DFT results

1. eta-AuSn4 (space group Ccce), (110) surface, 11.5 Å thick: PBEsol WF 4.19 eV
2. anatase-type SnO2: HSE06 calculated minimum direct band gap 3.269 eV [experiment: SnO2 (rutile, P42/mnm): band gap 3.7 eV (0 K)]
3. I6 Pb1 Sn1 (space group R3), two-dimensional (2D) nanosheet, 1-layer: optB88-vdW ionization potential 6.36 eV
4. HfZrTi2N4 (space group I-4m2): r2SCAN+SOC electronic density of states near the Fermi level (within about 0.4 eV) 0.399 states/eV per atom
5. Pb1 S1 Se1 Sn1 (space group R3m), (11-20) surface, 6.3 Å thick: r2SCAN (remark: doubtful: it includes the strain energy of another functional's geometry) surface energy σ 0.42 J/m²
6. Ge3 Mg2 Sb1 Y4 (space group Amm2): PET-MAD-S 1.6 (machine-learned potential) formation energy from the elements -0.88 eV per atom
7. Ta2S5 (space group Pmmn), W substituting for Ta, 1 in 8: PBE (remark: doubtful: it includes the strain energy of another functional's geometry) ΔE_sub 1.71 eV
8. Al1 Mn3 (space group Fm-3m): WC (remark: not the ground state) calculated band-gap energy 0.00 eV